Formula & Case & Functional & Closest bonding distance of adsorbate Mo to surface P [angstrom] & Largest change in Mo–F bond distance upon adsorption [angstrom] \\
\hline
MoF6/InP(110), clean surface & undissociated, 0.68 molecules/nm² & r2SCAN+rVV10 & 2.72 & 0.131 \\